Calculated properties

Calculations on Ta2MoS5Se [Cm] (+4.5% shear, axes [100] and [010]) with DFT (LDA) yield a DOS within ~0.2 eV of E_F of 0.623 states/eV per atom.